1. NbSn2 (P6_222): r2SCAN meta-GGA net spin moment 0.00 Bohr magnetons per atom
2. hcp scandium (P6_3/mmc): r2SCAN meta-GGA net spin moment 0.68 Bohr magnetons per atom
3. IrZn16Sn15As24N8 (P1): r2SCAN meta-GGA (remark: the magnetic order is undecided) net spin moment 0.01 Bohr magnetons per atom
4. cubic perovskite barium titanate: HSE06 hybrid DFT net spin moment 0.00 Bohr magnetons per atom